Simulation summary

Formula & System & Functional & ¹³C isotropic hyperfine parameter a$_{iso}$ [MHz] & Axial component b of the carbon-13 hyperfine tensor (A∥ = a + 2b) [MHz] & Site spin magnetisation (Voronoi-cell integration) [electrons] & s-orbital spin population in the atom's PAW sphere [electrons] & Atomic p spin population ρ$_p$ (PAW sphere) [electrons] \\
\hline
4H-CSi & rhodium atom occupying a silicon lattice site (Rh$_{Si}$), 4H polytype, charge -2, spin 3/2, on the hexagonal site of Si, about C3v symmetry, nucleus: C with 4 Si at 1.87 to 1.91 Å, 4.79 Å from the atom with the most spin, mean of 3 alike & hybrid DFT (HSE06) & 3.37 & 0.43 & 0.011 & 0.001 & 0.005 \\